First-principles data

YAgO2 [C2/m] was studied in r2SCAN+D3(BJ)-ATM, where its lowest Γ-point phonon frequency excluding acoustic modes (imaginary reported as negative) equals 88.59 cm⁻¹, its mean high-frequency relative permittivity equals 4.616 and its directionally averaged long-wavelength refractive index equals 2.148. wurtzite boron monophosphide (ε_biax = +1.5% in the (11-20) plane) was studied in DFT (r2SCAN), where its lowest Γ-point phonon frequency excluding acoustic modes (imaginary reported as negative) equals 225.7 cm⁻¹. Within EAM (force field), Pd5AuCu2 [I4/mmm] is found to have a lowest Γ-point phonon frequency excluding acoustic modes (imaginary reported as negative) of 62.42 cm⁻¹. Ca2PdGe [Amm2] was studied in DFT-PBEsol, where its lowest Γ-point phonon frequency excluding acoustic modes (imaginary reported as negative) equals 88.44 cm⁻¹, its λ equals 0.465 and its electronic MFP λ_e (T = 300 K) equals 4.545 nm. Within DFT-PBEsol, Zr3SiC [Pm-3m] is found to have a lowest Γ-point phonon frequency excluding acoustic modes (imaginary reported as negative) of 67.54 cm⁻¹. Hf2HgI2Br2 [C2/m] (on the lattice of Ti2HgI2Br2) was studied in PET-OMAD-S (machine-learned potential), where its lowest Γ-point phonon frequency excluding acoustic modes (imaginary reported as negative) equals 18.90 cm⁻¹. Within LDA+SOC, polonium(IV) oxide [Fm-3m] is found to have a lowest Γ-point phonon frequency excluding acoustic modes (imaginary reported as negative) of 133.3 cm⁻¹. Ag2InBS4 [I-4] (+3% biaxial strain parallel to (001), zero out-of-plane strain) was studied in r2SCAN+D3(BJ), where its lowest Γ-point phonon frequency excluding acoustic modes (imaginary reported as negative) equals 31.59 cm⁻¹, its mean high-frequency relative permittivity equals 6.779 and its directionally averaged long-wavelength refractive index equals 2.604. BaPt2Cd [R-3m] was studied in DFT (r2SCAN), where its lowest Γ-point phonon frequency excluding acoustic modes (imaginary reported as negative) equals 47.12 cm⁻¹. Within r2SCAN+D3(BJ), AgAuBr2Cl2 [P-1] (ε_biax = -3% in the (001) plane) is found to have a lowest Γ-point phonon frequency excluding acoustic modes (imaginary reported as negative) of 26.79 cm⁻¹. nickel metasilicate [R-3] (uniaxial [0001] strain of -2.25%) was studied in DFT-PBEsol, where its lowest Γ-point phonon frequency excluding acoustic modes (imaginary reported as negative) equals 210.4 cm⁻¹. BeCdSe2 [Cm] was studied in DFT (r2SCAN), where its lowest Γ-point phonon frequency excluding acoustic modes (imaginary reported as negative) equals 39.66 cm⁻¹, its mean high-frequency relative permittivity equals 6.150 and its directionally averaged long-wavelength refractive index equals 2.480.